{"compound": "TlSrSCl", "space_group": "R3m", "method": "AFQMC", "cohesive energy [eV/atom]": 3.918}